Task: estimate the LDA on r2SCAN+rVV10 geometries result for a free-standing (100) slab of polar orthorhombic (Pca21) ZrO2 with 6 cation layers (polar axis c, 1×2 cell, bare, 1 Y for Zr and 1 interstitial H per 51 Å² cell, dopants in the second cation layer) (remark: not checked against measurements; the doped film is only metastable; includes a move of the H to the surface).
Answer: Y incorporation energy (sources: bixbyite Y2O3 and H2O, sink: monoclinic ZrO2) -1.077 eV per Y and doping-induced shift of the dopant-side vacuum level relative to the far-side vacuum level -1.35 eV

Q: What does r2SCAN+rVV10 give for an unsupported 6-cation-layer Hf0.5Zr0.5O2 (111) slab cleaved from the monoclinic P21/c phase (Hf and Zr in alternating planes, unpassivated surfaces, 2 Y replacing Hf and 1 O vacancy per 49-Å² cell, dopants centrally placed) (remark: not checked against measurements)?
A: The solution energy with chemical potentials set by bixbyite-type Y2O3 and m-HfO2 is 0.707 eV per Y and the absolute change on doping in the vacuum-level difference between the two faces is 0.25 eV.